Mg incorporated on the La sublattice (MgLa) in Cu$_3$La$_3$Sb$_4$ [I$\bar{4}$3d, no. 220] (in the growth that favours it most) was studied in r2SCAN with HSE06 band edges, where its defect formation energy E^f for a mid-gap Fermi level equals 1.04 eV.
Within r2SCAN+rVV10 with HSE06 band edges, a vacant As site (VAs) in GeAsSe [C2/m, no. 12] is found to have a number of unpaired electrons in the +1 charge state of 0.00, a number of unpaired electrons in the 0 charge state of 1 and a number of unpaired electrons in the -1 charge state of 0.00.
Nb$_2$HfTe$_2$ [I4/mmm, no. 139] was studied in r2SCAN+rVV10, where its exfoliation energy (E$_{exf}$) equals 30.0 meV/Å^2, its energy per atom required to isolate a layer from the bulk equals 75 meV atom⁻¹, its single-layer electronic density of states at the Fermi energy equals 0.69 per eV per atom, its Φ$_{monolayer}$ equals 3.95 eV and its out-of-plane distance between a layer's outermost nuclei equals 6.05 Å.
Within r²SCAN, the (010) surface of BaGa2O3S [Imm2] (ending in Ba2S2 over 2 O, from the bulk band edges) is found to have an E$_{vac}$ − E$_{CBM}$ of 2.09 eV.